| formula | symmetry | case | theory | remark | result |
|---|---|---|---|---|---|
| beta-Si3N4 | - | P_N, charge +1, spin 1/2, on the N site with 3 Si at a mean 1.73 Å, about C3h symmetry | r²SCAN on HSE06 geometries | this charge is never the stable one | total spin-up minus spin-down population of the N atoms 0.34 electrons; total spin-up minus spin-down population of the P atoms 0.63 electrons; total spin-up minus spin-down population of the Si atoms 0.03 electrons |
| cubic AlAs | - | Zn_Al, charge -1, no free-carrier scattering, 1e20 defects/cm³ | HSE06 (partly with r²SCAN force constants) + T-matrix and Boltzmann transport | the same calculation in r2SCAN missed its lab check on dopants that give free carriers; the defect's scattering is probably a little low | mean phonon scattering rate at 0.5 THz due solely to defect-induced IFC changes 0.0018 ns⁻¹; mean phonon scattering rate at 1 THz due solely to defect-induced IFC changes 0.031 ns⁻¹; mean phonon scattering rate at 1.5 THz due solely to defect-induced IFC changes 0.21 ns⁻¹; mean phonon scattering rate at 2 THz due solely to defect-induced IFC changes 1.5 ns⁻¹; mean phonon scattering rate at 3 THz due solely to defect-induced IFC changes 26 ns⁻¹; mean phonon scattering rate at 4 THz due solely to defect-induced IFC changes 19 ns⁻¹ |
| unsupported 8-cation-layer (011) slab cleaved from ferroelectric o-ZrO2 (Pca21) | - | polar axis c, with 1 × (F⁻ added on the positive face and O replaced by F on the negative face) per 38 Å² cell | one-shot HSE06 on r²SCAN+rVV10 orbitals and geometries | not checked against measurements; the k-mesh can miss a band edge | depth of the bulk conduction band minimum below the vacuum level of the positive polar face 3.63 eV; bulk-referenced electron affinity (negative polarization face) 1.67 eV |
| surface reaction CHCCHCHCO_ads → CCHCHCO_ads + CH_ads over Mo(110) | - | - | rev-vdW-DF2 | not checked against measurements | energy change of the surface reaction, each species adsorbed on its own -0.16 eV |
| clean (0001) surface of cobalt | - | reaction [C4H7O]* + Ru(EtCp)2 → EtCp* + [C4H7O]Ru(EtCp)* (Ru(EtCp)2 = bis(ethylcyclopentadienyl)ruthenium) at a full inhibitor layer of butanal (bound by butanal → C4H7O* + ½ H2; 6.1 per nm²), 1.47 nm² cell, gas at 10 Pa | transition-state theory on optB88-vdW//r²SCAN+rVV10 | not checked against measurements; a structure isn't fully relaxed; a surface atom is drawn up, over an unknown barrier; from a constrained structure, not a true saddle; the final products' energy is unknown; with estimated vibrations | log10 of the site-normalized net reaction rate in s⁻¹ at 150 °C, with competing channels neglected -94.7; log10 of the site-normalized net reaction rate in s⁻¹ at 250 °C, with competing channels neglected -76.9; log10 of the site-normalized net reaction rate in s⁻¹ at 350 °C, with competing channels neglected -64.7 |
| gaseous InH3(SMe2) | - | name: (dimethyl sulfide)trihydridoindium | CCSD(T)//ωB97X-D3(BJ) | not checked against measurements; DFT may falsely share the charge between the ion's pieces | adiabatic ionization energy (cation is a weakly bound complex of fragments) 8.32 eV |
| cyclo-CH2CH2CH2CH2CH adsorption structure on NiAl(110) with Al/Ni surface termination | - | - | optB88-vdW//rev-vdW-DF2 | the same calculation in rev-vdW-DF2 missed its lab check | E_form using CH4 gas and H2 gas as references 3.96 eV |
| diamond cubic Si | Fd-3m | nearest-neighbor Ga_Si–V_Si pair, net spin 1 μB at charge 0 and 2 μB at charge -1 | DD-r²SCAN | the spin is unsure; such values missed their lab check | ΔE_rel at q = 0, initial geometry q = -1 0.14 eV; electron–phonon coupling strength (Huang–Rhys factor) in charge state 0, from the geometry of charge state -1 11; effective harmonic phonon energy of the q = 0 potential energy curve in the 0/-1 configuration coordinate diagram 12 meV; ΔE_rel at q = -1, initial geometry q = 0 0.18 eV; electron–phonon coupling strength (Huang–Rhys factor) in charge state -1, from the geometry of charge state 0 12; effective harmonic phonon energy of the q = -1 potential energy curve in the 0/-1 configuration coordinate diagram 15 meV |
| splitting of CaI(g) into atomic calcium and atomic iodine | - | - | PBE0-D3(BJ)//ωB97X-D3(BJ) | not checked against measurements | BDE(0 K) 2.95 eV |
| TiO2 (rutile phase, 8-f.u. supercell, 1 Ti replaced with C) | - | stress-free, space group Cm, the ideal rutile cell's axes a ≤ b | LDA | not checked against measurements | a 4.568 Å; unit cell parameter b 4.621 Å; cell length c 2.897 Å; volume per f.u. 30.57 Å^3; max. cell-angle deviation from 90° 0.8 degrees |
| In-Ga-Zn oxide (amorphous, 1:1:2 metal atomic ratio) | - | O atom (neighbours Zn at 1.90 Å (which has 4 O), In at 2.10 Å (6 O), In at 2.21 Å (6 O)), defect-free, quenched sample 1, 1 eV broadening, energy scale calibrated to ZnO's measured peak | r²SCAN with half a core hole | not checked against measurements; a learned potential made the glass | O K-edge absorption intensity at the top of peak 1 of 3 (as a cross section) 0.99 Mb; cross section at the 2nd of 3 maxima in the O K-edge NEXAFS 0.92 Mb; O K-edge XAS peak height (absolute cross section, 3rd of 3 peaks) 0.41 Mb |
| germanium-substituted P21/c ZrO2 (12.5% of cation sites) with the dopants filling adjacent cation planes in turn, the planes stacked along the polar phase's b axis | - | stress-free, Zr28Ge4O64 cell | r²SCAN | the monoclinic phase is strongly distorted | average low-frequency dielectric constant at constant strain 19.4; smallest eigenvalue of the static ε_r tensor at zero strain change 16.6; intermediate principal clamped static permittivity ε^S 19.9; largest principal static dielectric constant at fixed strain 21.6 |